Computed values

Q: What does HSE give for the (110) surface of Co2Pt2Ni7 in C2/m (9.7 Å film) (remark: doubtful: it includes the strain energy of another functional's geometry)?
A: The surface energy γ is 1.69 J/m^2.

Q: What does LDA give for MoNbN2(11-20) in P63/mmc (5.8 Å thick layer) (remark: doubtful: it includes the strain energy of another functional's geometry)?
A: The surface energy γ is 2.96 J/m^2.

Task: estimate the GGA-PBEsol result for the (110) surface of Sr4CaO5 in I4/m (16.9 Å film).
Answer: surface energy γ 0.93 J/m^2

Task: estimate the GGA-PBEsol result for Co3Ru(11-20) in P-6m2 (5.1 Å thick layer).
Answer: surface energy γ 3.06 J/m^2

Task: estimate the HSE result for Bi4Ga4CdS(010) in R3m (6.6 Å thick layer) (remark: doubtful: it includes the strain energy of another functional's geometry).
Answer: surface energy γ 0.35 J/m^2

Q: What does optPBE-vdW give for the (311) surface of Y3Al in Pm-3m (8.5 Å film) (remark: doubtful: it includes the strain energy of another functional's geometry)?
A: The surface energy γ is 1.20 J/m^2.

Q: What does r²SCAN give for Pt3Mn(0001) in P63/mmc (6.8 Å thick layer)?
A: The surface energy γ is 1.59 J/m^2.

Task: estimate the r²SCAN result for Bi2Mn2Ba(101) in I4/mmm (4.3 Å thick layer) (remark: not the ground state).
Answer: surface energy γ 0.52 J/m^2

Task: estimate the MACE-MPA-0 (machine-learned potential) result for BiCa(10-10) in P63/mmc (8.4 Å thick layer).
Answer: surface energy γ 0.49 J/m^2

Q: What does GGA-PBEsol give for AlCu11(10-10) in P-62m (11.4 Å thick layer)?
A: The surface energy γ is 1.94 J/m^2.

Q: What does LDA give for the (110) surface of CaBiO2I in Cmcm (10.5 Å film) (remark: doubtful: it includes the strain energy of another functional's geometry)?
A: The surface energy γ is 0.89 J/m^2.

Q: What does SevenNet-l3i5 (machine-learned potential) give for TiSr2O3F2(100) in P4/nmm (5.6 Å thick layer)?
A: The surface energy γ is 0.66 J/m^2.

Task: estimate the rMS-RPBEl result for In3Pd2Sr2(001) in C2/m (13.9 Å thick layer) (remark: doubtful: it includes the strain energy of another functional's geometry).
Answer: surface energy γ 0.80 J/m^2

Task: estimate the r2SCAN+rVV10 result for TiCu2Li2S4(001) in I-42m (5.6 Å thick layer).
Answer: surface energy γ 0.55 J/m^2

Q: What does vdW-DF-cx give for CuNiPd(110) in I4mm (9.4 Å thick layer) (remark: doubtful: it includes the strain energy of another functional's geometry)?
A: The surface energy γ is 2.35 J/m^2.

Q: What does HSE give for Ru3Sc3BP2(10-10) in P-62m (11.3 Å thick layer) (remark: doubtful: it includes the strain energy of another functional's geometry)?
A: The surface energy γ is 2.30 J/m^2.

Task: estimate the HSE result for the (110) surface of SrLa4Ag5 in P4/mmm (8.0 Å film) (remark: doubtful: it includes the strain energy of another functional's geometry).
Answer: surface energy γ 0.75 J/m^2

Q: What does GGA-PBEsol give for the (11-20) surface of DyCd2 in P6/mmm (9.9 Å film)?
A: The surface energy γ is 1.06 J/m^2.

Task: estimate the r2SCAN+D3(BJ)-ATM result for Zr3As2(001) in Pnma (10.1 Å thick layer).
Answer: surface energy γ 2.07 J/m^2

Task: estimate the HSE result for Ru5Ti4Ge(101) in P4/mmm (11.9 Å thick layer) (remark: doubtful: it includes the strain energy of another functional's geometry).
Answer: surface energy γ 3.09 J/m^2

Task: estimate the GGA-PBEsol result for VHfO4(100) in Pmmm (7.7 Å thick layer).
Answer: surface energy γ 1.56 J/m^2

Task: estimate the LDA result for SnAuPd(110) in I4mm (12.5 Å thick layer) (remark: doubtful: it includes the strain energy of another functional's geometry).
Answer: surface energy γ 0.77 J/m^2

Task: estimate the GGA-PBEsol result for VTe4(100) in P4/mcc (19.1 Å thick layer) (remark: doubtful: the cells may differ in a second way, such as a distortion that only some of them made, so their differences needn't come from the stated change).
Answer: surface energy γ 0.17 J/m^2

Q: What does GGA-PBEsol give for the (101) surface of Pt5Zn4Ga in P4/mmm (8.4 Å film) (remark: doubtful: the cells may differ in a second way, such as a distortion that only some of them made, so their differences needn't come from the stated change)?
A: The surface energy γ is 1.78 J/m^2.